monoclinic InGa₂Al₂Sb₅ (Cm, monoclinic)
functional: r²SCAN
remark: doubtful
static dielectric constant: 14